Simulation summary

Crystal	Space group	Theory	Result
trigonal LaAuPH	No. 156	PET-OMat-S+D3(BJ) (machine-learned potential)	shear modulus (Hill average) 49.73 GPa; Young's modulus (Hill average) 126.2 GPa; elastic constant C11 189.1 GPa; elastic constant C12 73.84 GPa; elastic constant C13 56.92 GPa; elastic constant C33 106.1 GPa
monoclinic Pt₂Ni₂Cu₅Al	No. 5	SevenNet-l3i5 (machine-learned potential)	shear modulus (Hill average) 45.74 GPa; Young's modulus (Hill average) 126.3 GPa; Poisson's ratio (Hill average) 0.381; longitudinal speed of sound in a polycrystal 4.609 km/s; transverse speed of sound in a polycrystal 2.022 km/s; elastic Debye temperature 291.7 K
Ti2MnRh2AuAlGa	I212121	PET-OMat-S (machine-learned potential)	shear modulus (Hill average) 63.95 GPa; Young's modulus (Hill average) 170.8 GPa; highest zone-centre vibration of the computed cell 344.6 cm⁻¹; energy of mixing from Ti2MnRh2AuGa2 and Ti2MnRh2AuAl2 in the P-4m2 structure -0.109 meV/atom; Poisson's ratio (Hill average) 0.335; longitudinal speed of sound in a polycrystal 5.258 km/s
tetragonal WPt₂Cu	No. 123	PET-MAD-S 1.6 (machine-learned potential)	shear modulus (Hill average) 109.8 GPa; Young's modulus (Hill average) 280.9 GPa; elastic constant C11 370.5 GPa; elastic constant C12 101.9 GPa; elastic constant C13 162.8 GPa; elastic constant C33 307.6 GPa
tetragonal FeCuAl	No. 129	PET-OMat-S (machine-learned potential)	shear modulus (Hill average) 62.04 GPa; Young's modulus (Hill average) 160.0 GPa; elastic constant C11 153.4 GPa; elastic constant C12 108.8 GPa; elastic constant C13 108.3 GPa; elastic constant C33 187.8 GPa
tetragonal K₄LiAg₃Se₄	No. 121	PBEsol	shear modulus (Hill average) 15.23 GPa; Young's modulus (Hill average) 39.06 GPa; highest zone-centre vibration of the computed cell 301.4 cm⁻¹; energy of mixing from KAgSe and KLiSe in the P4/nmm structure -5.097 meV/atom; Poisson's ratio (Hill average) 0.282; longitudinal speed of sound in a polycrystal 3.351 km/s
monoclinic MgCd₄Se₅	No. 8	PET-OMat-S+D3(BJ) (machine-learned potential)	shear modulus (Hill average) 14.37 GPa; Young's modulus (Hill average) 39.32 GPa; Poisson's ratio (Hill average) 0.368; longitudinal speed of sound in a polycrystal 3.662 km/s; transverse speed of sound in a polycrystal 1.672 km/s; elastic Debye temperature 184.6 K
CaZn4Si3	P4/mmm	PET-OMAD-S (machine-learned potential)	shear modulus (Hill average) 31.52 GPa; Young's modulus (Hill average) 83.22 GPa; elastic constant C11 114.6 GPa; elastic constant C12 50.27 GPa; elastic constant C13 60.05 GPa; elastic constant C33 126.1 GPa
hexagonal NaSe	No. 194	PBEsol	shear modulus (Hill average) 11.84 GPa; Young's modulus (Hill average) 30.70 GPa; elastic constant C11 44.16 GPa; elastic constant C12 24.99 GPa; elastic constant C13 10.74 GPa; elastic constant C33 45.92 GPa
CsNa2TaSe4	I-42m	MACE-MPA-0 (machine-learned potential)	shear modulus (Hill average) 7.78 GPa; Young's modulus (Hill average) 20.49 GPa; elastic constant C11 33.32 GPa; elastic constant C12 16.14 GPa; elastic constant C13 12.90 GPa; elastic constant C33 22.57 GPa
rhombohedral IrRhCoNi	No. 160	MACE-MPA-0 (machine-learned potential)	shear modulus (Hill average) 126.0 GPa; Young's modulus (Hill average) 325.6 GPa; elastic constant C11 479.6 GPa; elastic constant C12 202.6 GPa; elastic constant C13 145.4 GPa; elastic constant C33 415.5 GPa
Al2Ga2TeSeS2	Cm	PET-OMAD-S+D3(BJ) (machine-learned potential)	shear modulus (Hill average) 20.03 GPa; Young's modulus (Hill average) 49.84 GPa; highest zone-centre vibration of the computed cell 408.6 cm⁻¹; Poisson's ratio (Hill average) 0.244